Computed values

Crystal & Space group & System & Method & Remark & Result \\
\hline
rhenium interstitial in amorphous Ru$_{50}$Ti$_{50}$ & - & largest-void insertion with ionic relaxation, mean of the per-site values & RPBE on r²SCAN geometries & not checked against measurements; a learned potential made the glass & heat of solution relative to bulk Re 0.86 eV \\
Mo$_{2}$C & Pbcn & N at an interstitial site, ground-state site, N source gas: N$_{2}$ & RPBE on rescaled r²SCAN geometries & not checked against measurements; the lowest interstitial has a host atom off its site, which may take a high barrier to reach; in the undisturbed crystal it would dissolve less, bind to vacancies more strongly and perhaps move faster & heat of solution without zero-point correction 1.11 eV; heat of solution with the ZPE correction calculated in r2SCAN 1.12 eV \\